Computed values

formula, space group, system, method, result
CaYNi4, #166, H interstitial (H_i), r²SCAN, interstitial hydrogen binding energy 0.42 eV; lattice volume expansion due to a single hydrogen interstitial 4.3 Å^3
scheelite-type HfGeO4, -, -, HSEsol, calculated direct gap E_g^dir 6.43 eV; density 8.65 g/cm3; formation energy ΔE_cp relative to the most competing phases -17 meV per atom
Cd4BeTe5, #82, -, r²SCAN+rVV10, density 5.74 g/cm3; formation energy ΔE_cp relative to the most competing phases 11 meV per atom; E_coh 2.65 eV/atom
HfCoGa5, #123, "(102) face, non-spin-polarized", r²SCAN, surface energy per unit area 1.21 J/m²
Li2MgGe, #216, -, r²SCAN, average volume per atom 16.4 Å^3/atom
Co4OsPt3, #187, -, r²SCAN, largest atom-resolved magnetic moment 2.21 Bohr magnetons; saturation magnetization 1.04 T; absolute DOS spin polarization at E_F 22 %; energy by which FM order is favored over the best competing order 114 meV per magnetic atom
LuY2CuO6, #2, -, r²SCAN, net magnetic moment μ 0.00 μB per atom
LaZrO2N, #62, -, r²SCAN, net magnetic moment μ 0.00 μB per atom
KSc21Zr4As20Te10, #12, -, r²SCAN, average volume per atom 25.5 Å^3/atom
Zn2GaTaN4, #61, N monovacancy (V_N), "the study of a defect (r²SCAN, against HSE06's band edges)", "formation energy of the defect with the Fermi level at mid-gap, under growth conditions that favour it 1.89 eV"
CuIn3Se5, #4, -, r²SCAN+rVV10, modulus of elasticity in shear 18 GPa; modulus of elasticity in tension 46 GPa
Zr6Sn3C4, P63/mmc, (0001) surface, r²SCAN, WF 5.15 eV